{"compound": "HfSiC2", "space_group": "P3m1", "system": "+0.5% uniaxial strain along [0001]", "method": "PBEsol", "calculated direct gap E_g,dir [eV]": 1.275}
{"compound": "zinc-blende strontium monoxide", "method": "HSE06", "calculated direct gap E_g,dir [eV]": 4.757, "lab value": "SrO (NaCl type, Fm-3m): smallest direct gap 5.79 eV (single crystal, 2 K, direct gap at X point)"}
{"compound": "NaAgH3", "space_group": "I4/mmm, No. 139", "method": "PBEsol", "calculated electronic band gap [eV]": 0.00}
{"compound": "Cu2Ga2S3Se", "space_group": "Cm, No. 8", "method": "r2SCAN+rVV10", "hole eff. mass (directional harmonic avg.) [m_0]": 0.575}
{"compound": "TiMnCoSn", "space_group": "F-43m, No. 216", "system": "(001) plane strained biaxially by +1.5%", "method": "LAK", "cell volume per atom [Å³/atom]": 14.5}
{"compound": "CuAl2-type In2Cu", "system": "strained +4.5% in shear between [001] and [100]", "method": "r2SCAN", "average DOS within approximately ±0.2 eV of the Fermi level [states/eV per atom]": 0.351, "E_strained − E_unstrained [meV per atom]": 2.365, "tangential stress [GPa]": 1.053}
{"compound": "CuSc2ZrO", "space_group": "P4/mmm, No. 123", "method": "mBEEF", "heat of formation [eV atom⁻¹]": -1.28}
{"compound": "Co4HfNbSi4", "space_group": "Cmmm, No. 65", "system": "ε_[100] = +0.8%, uniaxial", "method": "PBEsol", "lowest q = 0 optical phonon frequency ν_opt (minus sign if imaginary) [cm^-1]": 115.1}
{"compound": "Mo4CuGa", "space_group": "I422, No. 97", "method": "LDA", "average DOS within approximately ±0.2 eV of the Fermi level [states/eV per atom]": 0.690}
{"compound": "Mg4CdO5", "space_group": "C2/m, No. 12", "method": "PET-MAD-S 1.6 (machine-learned potential)", "cell volume per atom [Å³/atom]": 10.1}
{"compound": "pyrochlore Sc2Si2O7", "space_group": "Fd-3m", "method": "r2SCAN", "remark": "doubtful: two programs disagree under PBEsol", "lowest q = 0 optical phonon frequency ν_opt (minus sign if imaginary) [cm^-1]": -26.07}
{"compound": "SnGe7C4", "space_group": "P3m1, No. 156", "method": "PBEsol", "lowest q = 0 optical phonon frequency ν_opt (minus sign if imaginary) [cm^-1]": 40.77}
{"compound": "magnesium monosulfide", "space_group": "R3m, No. 160", "system": "same cell size and shape as MgSe", "method": "HSE06", "calculated electronic band gap [eV]": 3.80}
{"compound": "Mg4Zn3O7", "space_group": "I4/mmm", "method": "SCAN", "remark": "doubtful: it includes the strain energy of another functional's geometry", "heat of formation [eV atom⁻¹]": -2.42}
{"compound": "ZrTi2PtO", "space_group": "I4/mcm, No. 140", "method": "PBEsol", "second-order elastic constant C33 [GPa]": 299.4, "second-order elastic constant C44 [GPa]": 47.54, "Hill-averaged Poisson ratio": 0.350, "aggregate compressional wave velocity V_P [km s⁻¹]": 5.565, "transverse sound velocity v_t of the polycrystalline aggregate [km s⁻¹]": 2.676, "θ_D from the mean sound velocity [K]": 368.8}
{"compound": "scheelite-type barium tungsten oxide", "system": "3 GPa", "method": "r2SCAN", "lowest q = 0 optical phonon frequency ν_opt (minus sign if imaginary) [cm^-1]": 60.63, "mean high-frequency relative permittivity": 3.373, "direction-averaged n(0)": 1.837, "refractive index difference n_e − n_o": 0.002, "lab value": "BaWO4 (tetragonal, I41/a) at ambient pressure: refractive index 1.84 (at 1064 nm)"}